DFT results

Crystal  Space group  System  experimental value  Method  Remark  Result
Mn₂SnS₄  No. 65  (010)-oriented surface, terminated by half a plane of SnS₂ over Mn₂S₂  -  r²SCAN  -  outward relaxation of surface Sn atoms relative to the slab center -0.25 Å; outward relaxation of surface S atoms relative to the slab center 0.02 Å
Zr2ON2  P1  Al on Zr's site, site 1a at 0.79 0.32 0.04  -  HSE06  -  acceptor level (0/−1) above Ev 0.55 eV; acceptor level (0/−1) below Ec 2.10 eV
(Lu₀.₉In₀.₁)₂Si₂O₇  No. 12  random substitutional alloy  -  HSE06  -  theoretical electronic band gap 6.0 eV
SrMgAu  No. 62  (100)-oriented surface, terminated by Sr over Mg  -  r²SCAN  -  work function φ 2.6 eV
CuIn₂PS₂  No. 119  nitrogen-for-sulfur substitution (N_S)  -  r2SCAN with HSE06 band edges  further charges may be stable  ZPL of the conduction-band-to-defect transition (initial charge state 0) 0.49 eV; lattice relaxation energy for electron capture by the 0 charge state 0.16 eV; ⟨ħω⟩ (e⁻ capture, initial q = 0) 23 meV; lower-bound estimate of the Huang–Rhys parameter S for electron trapping in charge state 0 6.9; classical barrier height Eb for radiationless electron capture at defect charge 0 0.18 eV; luminescence band maximum for radiative capture of an electron by the defect with charge 0 0.33 eV
anatase (TiO₂)  -  niobium-for-titanium substitution (Nb_Ti)  TiO2 (phase not stated): defect level below the conduction band = 0.05 eV (for Nb, donor, approximate ionization energy)  HSE06  -  donor level (+1/0) below Ec 0.00 eV
RbIn₃S₅  No. 10  (101)-oriented surface, terminated by half a plane of Rb over Rb and S  -  r2SCAN+rVV10  -  outward relaxation of surface Rb atoms relative to the slab center -0.37 Å
wurtzite ZnO  P63mc  Li on Zn's site next to N on O's site  -  HSE06  the host may rearrange around Li_Zn–N_O(+4); a level of Li_Zn(0) may be missing; Li_Zn probably holds its hole too weakly here; the host may rearrange around N_O(+3)  binding energy (positive = bound) for Fermi level at the valence band maximum 2.95 eV